hafnium cobalt nickel germanide HfCo₅NiGe₆ (Cmm2)
functional: DFT-PBEsol
magnetization M: 0.03 μB per atom